We ran r2SCAN on HSE06 geometries on Zn on a lattice site (Zn_C) in diamond (carbon) (charge -1, spin 1/2, about C3v symmetry, nucleus: C with 4 C at 1.53 to 1.55 Å, 5.28 Å from the atom with the most spin, mean of 3 alike) (remark: in a test radical the isotropic part was over 25% off the all-electron value) and found that its carbon-13 contact hyperfine coupling is 7.91 MHz and its anisotropic ¹³C HFC A_aniso (A∥ = A_iso + 2A_aniso) is 1.35 MHz.

When B on C's site next to Mg on Si's site in 4H-SiC (P63mc) (4H polytype, charge -2, spin 1/2, on the quasi-cubic site of C and the quasi-cubic site of Si, about C3v symmetry, nucleus: C with 4 Si at 1.89 to 1.91 Å, 5.23 Å from the atom with the most spin) is calculated with HSE06 hybrid DFT, the carbon-13 contact hyperfine coupling is 7.71 MHz, the anisotropic ¹³C HFC A_aniso (A∥ = A_iso + 2A_aniso) is 0.16 MHz, the ∫(ρ↑ − ρ↓) dV over the atom's Voronoi cell is 0.002 electrons and the s-orbital spin population in the atom's PAW sphere is 0.001 electrons.